When B2* dissociation into 2 B* on the Co/Si-terminated CoSi(100) surface is calculated with RPBE//rev-vdW-DF2 (remark: not checked against measurements; the surface itself rearranges), the reaction energy E_rxn, non-interacting separate adsorbates is 1.83 eV.
When the reaction [C4H12NSi]* + Hf(NMe2)4 → NMe2* + [C4H12NSi]Hf(NMe2)3* (Hf(NMe2)4 = tetrakis(dimethylamido)hafnium) at a full inhibitor layer of bis(dimethylamino)dimethylsilane (bound by SiMe2(NMe2)2 → SiC4H12N* + C2H6N*; 1.1 per nm²), less one molecule per cell, on bare (100) face of TiN (A = 1.78 nm², P = 10 Pa) is calculated with transition-state theory on rev-vdW-DF2//r2SCAN+rVV10 (remark: not checked against measurements; from a constrained structure, not a true saddle; its electronic state is in doubt; with estimated vibrations), the lg(k/s⁻¹) for the reaction starting from the adsorbed state, 250 °C is -34.0.
When a Hf atom (bonded to 7 O at 2.03 to 2.82 Å; 3.0 Å from the defect's centre; 2.8 Å into the amorphous HfO2 from the electrode's outer plane) at F on N's site (in the electrode's outer plane) in a stack of TiN(001)/a-HfO₂/TiN(001) MIM structure with 5.2 added oxygen atoms per nm² is calculated with r2SCAN ΔSCF (remark: atoms' shifts narrowly missed their lab check; one small model of the interface; the stack has a lower, rebuilt form; includes a wider rearrangement of the stack; atoms move off their sites; a final state screened by an electron from the metal, up to 1 eV under the poorly screened one; the shift's zero is unsure by a few tenths of an eV; the frozen core made Hf's shifts 21% too large in test molecules), the ΔBE(Hf 4f) vs. the defect-free a-HfO₂ average at 3–5.5 Å from the metal is 0.30 eV.
We ran HISS on an O vacancy near the interface of amorphous Al2O3 on amorphous InGaZnO4 (1.2 Å into the amorphous Al2O3 from interface 1, at a site bonded to 2 Al + 1 Ga) (remark: one site in one model; includes a wider rearrangement of the stack; not converged with the cell's size; a lower structure may be missing; the same calculation in HSE06 missed its lab check) and found that its effective electron correlation energy, U_eff, of the defect in charge state +1 is -1.84 eV.
When substitutional Cr in diamond (C) (neutral defect with 2 unpaired electrons, concentration 1 × 10²⁰ cm⁻³) is calculated with HSE06 (partly with r2SCAN force constants) + T-matrix and Boltzmann transport (remark: the same calculation in r2SCAN missed its lab check; leaves out scattering by the defect's spin or reorientation; from a small supercell, whose images affect the defect strongly), the lattice thermal conductivity κ_L at 200 K is 1050 W m⁻¹ K⁻¹, the lattice thermal conductivity κ_L at 400 K is 538 W m⁻¹ K⁻¹ and the lattice thermal conductivity κ_L at 600 K is 463 W m⁻¹ K⁻¹.
We ran DD-RSH-CAM on Ti on B's site in zinc-blende BP in F-43m (remark: this method missed its lab check on levels) and found that its ZPL position for hole capture by a center of charge 0 is 1.18 eV, its lattice relaxation energy for hole capture by the 0 charge state is 0.25 eV, its average phonon energy ⟨ħω⟩ for hole trapping at a defect of charge 0 is 40 meV, its Huang–Rhys factor (lower bound) for hole capture in the 0 charge state is 6.3, its classical hole capture barrier from the configuration coordinate diagram (initial charge 0) is 0.86 eV and its photoluminescence peak energy for radiative recombination of a valence-band hole with the defect in charge state 0 is 0.93 eV.
When BHF₂(a) → BF₂(a) + H(a) on the Mo(110) facet is calculated with harmonic transition-state theory on optB88-vdW//rev-vdW-DF2 (remark: the same calculation in rev-vdW-DF2 missed its lab check on barriers), the log10(k_f/s⁻¹) at 200 °C is 12.2, the log10(k_f/s⁻¹) at 300 °C is 12.5, the log10(k_f/s⁻¹) at 400 °C is 12.7, the lg(k_rev/s⁻¹) at 300 °C, site-normalised, unit coverages is 11.1 and the log10 of the reactive sticking coefficient at 300 °C is 0.0.
When an N atom (in C8H20HfN2; bonded to 2 C and Hf; one of 2 alike) of the adsorbed product of the step O-H* + O-Hf(NEt2)3* → (O)2Hf(NEt2)2* + HNEt2 (earlier: Hf(NEt2)4 binds at O-H and loses NEt2 as HNEt2) on amorphous SiO₂ with a surface OH density of 4.1 nm⁻² (coverage 0.69 × 10¹⁴ cm⁻²) is calculated with r2SCAN on r2SCAN+rVV10 geometries (remark: one small patch, and a learned potential made the glass; the surface is metastable, as it has a lower form; the product may have lower forms), the ground-state Bader charge of N is -1.32 e, the Bader charge on N in the core-hole state, including the charge of the hole is -1.21 e, the ΔN_Bader of the adsorbate (core-hole state minus ground state, overestimates charge transfer) is 0.13 and the highest minus lowest initial-state N 1s core-level shift (CLS) among like atoms is 0.19 eV.
When SiF₂I₂* on Si-terminated IrSi(011) (setting with b < a < c) is calculated with rev-vdW-DF2 (remark: this method missed its lab check on binding energies), the harmonic free energy of adsorption at 10 Pa and 200 °C is 0.68 eV, the harmonic free energy of adsorption at 10 Pa and 300 °C is 0.94 eV and the harmonic free energy of adsorption at 10 Pa and 400 °C is 1.20 eV.
We ran r2SCAN+rVV10 on a 4-atom Ta cluster on bare W-terminated WC(0001) (most stable isomer lying flat on the surface) and found that its shortest intracluster Ta–Ta distance is 2.71 Å, its closest contact with a surface W atom is 2.60 Å, its net Bader charge of the cluster is 0.54 e, its sum of the Hirshfeld spin moments of the cluster atoms is 0.0 μ_B and its metal–support adhesion energy of the whole cluster, with the free cluster held in its adsorbed shape (positive if bound) is 17.09 eV.
We ran DD-PBE0 on r2SCAN geometries on interstitially incorporated Sn in amorphous Al₂O₃ (defect charge +2, E_F at mid-gap, mean over cells (lowest-energy site in each)) (remark: not checked against measurements; a learned potential made the glass; this method may prefer other sites) and found that its solution energy relative to an isolated Sn atom is -2.66 eV.
We ran HSE06-D3(BJ)//r2SCAN+rVV10 on the reaction O-H* + O-Hf(NMe2)3* → (O)2Hf(NMe2)2* + HNMe2 (later ligand exchange; following O-H* + Hf(NMe2)4 → O-Hf(NMe2)3* + HNMe2; the grafted Hf is bonded to two O of the surface) on hydroxylated monoclinic-phase HfO₂ (1̄11), OH site density 2.3 per nm² terminal plus 2.3 per nm² bridging (1.31 nm² surface cell) (remark: r2SCAN+rVV10 missed its lab check on barriers) and found that its E_act is 1.44 eV, its E_a,rev (from adsorbed products) is 0.70 eV and its max(E_j − E_i) over all states i and later states j of the reaction path, including the desorbed state is 1.84 eV.
When the gas-phase dissociative electron attachment e⁻ + Ni(PF3) → Ni⁻ + PF3 is calculated with B2GP-PLYP-D3(BJ)//ωB97X-D3(BJ) (remark: not checked against measurements; the double hybrid and the other functionals disagree), the thermochemical threshold at 0 K is 1.45 eV.
When the first transition state in the aqueous cleavage of the P-O bond of PO(OH)2-OPO(OH)2 (a cluster model of phosphosilicate glass) by HF2⁻ (3 further explicit waters, etchant at 1 mol/L, associative path; at this point: P-F forms and H transfer) is calculated with ωB97M-V/SMD//B3LYP-D4, the Wiberg bond order between the central P and the leaving O is 0.63, the q_IAO(central P) is 2.24 e, the IAO charge on the leaving O is -0.95 e and the Wiberg index of the developing P···F bond is 0.24.
We ran transition-state theory on rev-vdW-DF2//r2SCAN+rVV10 on the reaction Hf(NMe2)4 → C8H23HfN4* + H* (by C-H scission, on the surface's metal atoms; Hf(NMe2)4 = tetrakis(dimethylamido)hafnium) on 0.50 ML O/W(110) in the (2×1) phase (3-fold hollow sites) (A = 1.13 nm², P = 10 Pa) (remark: this method missed its lab check on sticking probabilities; with estimated vibrations) and found that its lg(k_rev/s⁻¹), T = 250 °C is 10.1 and its log10 of the reaction probability at 250 °C is 0.0.
We ran PBE0-D3(BJ)//ωB97X-D3(BJ) on the gas-phase ion-pair formation e⁻ + Ga(iPr)3 → Ga(iPr)2⁺ + iPr⁻ + e⁻ (remark: not checked against measurements) and found that its thermochemical threshold at 0 K is 8.64 eV.
We ran r2SCAN+rVV10 on (Zn, Ti)-codoped w-GaN with Zn on 16.7% and Ti on 16.7% of cation sites ((0001) film, -2% epitaxial strain, one Ga₃₂Zn₈Ti₈N₄₈ SQS supercell) (remark: not checked against measurements) and found that its unit-cell parameter a is 3.145 Å and its unit-cell edge c is 5.255 Å.
When the aqueous cleavage of the Y-O bond of Y(OH)2(H2O)-OY(OH)2(H2O) (a cluster model of Y2O3) by OH⁻ (3 further explicit waters, etchant at 1 mol/L, hydrolysis) is calculated with ωB97M-V/SMD//B3LYP-D4 (remark: this method missed its lab check; includes the metal's uptake of water; the metal may hold too few waters; forms with a further bridge, which can be much lower, were left out), the ΔE_elec of the reactant complex vs. separated reactants is -176.5 kJ mol⁻¹, the electronic barrier to Y–O bond scission measured from the separated reactants is -134.7 kJ mol⁻¹ and the ΔE_el(separated reactants → product complex) is -134.4 kJ mol⁻¹.
When an O atom (bonded to 1 In, 1 Ga and 1 Zn; to 1 In, 1 Ga and 2 Zn without the defect; 2.56 Å from the defect) at an O vacancy holding two H (charge +2; as one H on metal and a hydroxyl; the missing O was bonded to 2 Ga and 2 Zn; nearest metals Ga at 1.8 Å, Ga at 1.9 Å, Zn at 2.6 Å, Zn at 3.4 Å and Zn at 3.6 Å) in low-density amorphous structure of InGaZnO₄ at 5.24 grams per cubic centimetre is calculated with LAK on r2SCAN geometries (remark: such values missed their lab check; a learned potential made the glass; includes a lasting rearrangement of the glass), the C_Q (e²qQ/h) of ¹⁷O is 3.16 MHz.
When the etch reaction LaF3(s) + THF(g) → LaF3(THF)(g) of crystalline LaF₃ in P-3c1 is calculated with RPBE//r2SCAN+rVV10 (remark: only r2SCAN+rVV10 has a lab check's verdict), the energy of the overall reaction per atom removed is 1.69 eV.
We ran transition-state theory on ωB97M-V//r2SCAN+rVV10 on the reaction O-H* + HfCl4 → O-HfCl3* + HCl at a full inhibitor layer of pyridine (bound by pyridine + H* → C5H6N*; 1.4 per nm²) on amorphous TiO2 with 4.1 OH per nm² (1.46 nm² cell, gas at 10 Pa) (remark: not checked against measurements; from a constrained structure, not a true saddle; includes a rearrangement of the surface; one patch of a glass that a learned potential made; the reference layer relaxed to a lower form; with estimated vibrations) and found that its log10 of the net turnover frequency in s⁻¹ at 150 °C, neglecting competing reactions is 0.4, its log10 of the net turnover frequency in s⁻¹ at 250 °C, neglecting competing reactions is 3.3 and its log10 of the net turnover frequency in s⁻¹ at 350 °C, neglecting competing reactions is 4.0.
We ran DFT-r2SCAN on the interstitial O₂ molecule in Ga₂O₃ (amorphous) (site beside a cavity, triplet O₂ when q = 0, no metal–O bond at either end, n-type limit with E_F at the CBM, vs. O₂ gas) (remark: a learned potential made the glass; not checked against measurements, and a related check on crystals missed; without dispersion; one site in one model) and found that its E^f (q = 0) is 0.29 eV, its E^f (q = -1) is -0.37 eV and its E^f (q = -2) is -1.10 eV.
We ran PBE0-D3(BJ)/SMD//B3LYP-D4 on the aqueous cleavage of the Si-O bond of Si(CH3)(OH)2-OSiH3 (a cluster model of a low-k organosilicate) by HF with HCl (3 further explicit waters, etchant at 1 mol/L, its parts already together, associative path) (remark: this method missed its lab check) and found that its ΔG‡ at 25 °C (maximum rise in G from the reactants or any prior minimum) is 64.7 kJ mol⁻¹ and its log10 k (Eyring, per bond, k in s⁻¹, 25 °C, 1 M preassociated etchant) is 1.5.
When the gas-phase dissociation B(NH3) → B + NH3 is calculated with B2GP-PLYP-D3(BJ)//ωB97X-D3(BJ) (remark: not checked against measurements; the neutral has a lower form), the bond strength (BDE, 0 K) is 0.51 eV.
When the breakup of a free Si(SiCl₃) molecule into atomic silicon and SiCl₃⁻ on electron capture is calculated with CCSD(T)//ωB97X-D3(BJ) (remark: not checked against measurements), the thermochemical threshold at 0 K is -0.23 eV.
We ran r2SCAN+rVV10 on monoclinic (P21/c) HfO2 with Nb on 3.12% of the cation sites and N on 1.56% of the anion sites (stress-free, one quasi-random Hf31NbO63N cell) and found that its cell angle beta is 99.3 degrees and its unit-cell volume per cation site is 34.21 Å³.
When BH₃/CoSi₂(111), clean surface, Si-Co-Si trilayer termination (molecular adsorption, coverage 0.91 nm⁻²) is calculated with r2SCAN+rVV10, the surface deformation energy is 0.21 eV, the adsorbate deformation energy is 1.39 eV, the interaction energy of adsorbate and substrate frozen in their adsorbed geometries is -3.27 eV, the ΔE_c,nl on adsorption (nonlocal dispersion term) is -0.16 eV, the ΔZPE of adsorption is 0.05 eV and the highest harmonic wavenumber of the adsorbate is 2597 1/cm.
We ran r2SCAN+rVV10 on (Ca, Sn)-codoped w-AlN with Ca on 12.5% and Sn on 12.5% of cation sites (fully relaxed, single Al₃₆Ca₆Sn₆N₄₈ SQS) and found that its open-circuit longitudinal sound velocity along the c axis is 8.99 km/s.
We ran r2SCAN+rVV10//rev-vdW-DF2 on *CH₃CC → *CH₂CC + *H on Al₃Ti(110) (Al-terminated) (remark: not checked against measurements) and found that its reaction energy E_rxn, non-interacting separate adsorbates is 0.32 eV.
When a Zn atom (bonded to 4 O; 3.99 Å from the defect) at an O vacancy holding one H (charge +1; as H on metal; the missing O was bonded to 1 In and 3 Zn; nearest metals Zn at 1.7 Å, In at 2.1 Å, Zn at 2.2 Å, Zn at 2.5 Å and Zn at 3.1 Å) in amorphous indium zinc oxide with an atomic In:Zn ratio of 1:3 is calculated with HSE06 on r2SCAN geometries (remark: such values missed their lab check; a learned potential made the glass), the ⁶⁷Zn quadrupolar coupling constant C_Q is 27.7 MHz.
When random substitution of molybdenum by aluminum in Mo₂N in I4₁/amd (18% of Mo sites, equivalent to 12.0 per 100 total lattice sites) is calculated with DFT-PBEsol (remark: the perfect host distorts too; even the perfect host changes shape in PBEsol, so it may not keep this structure), the DOS at E_F is 0.48 states/(eV atom).
When the aqueous cleavage of the Si-N bond of Si(NH2)2-NH in the ring Si(NH2)2NH(SiH2NH) (a cluster model of silicon nitride) by HF with H3O⁺ (explicit solvation by 3 extra waters, 1 molar etchant in preassociated form, associative channel, distinct from the lowest channel identified) is calculated with PBE0-D3(BJ)/SMD//B3LYP-D4 (remark: this method missed its lab check; ωB97M-V's Si-N barriers are far below those from measured etch rates), the ΔG‡ at 25 °C (maximum rise in G from the reactants or any prior minimum) is 23.6 kJ mol⁻¹.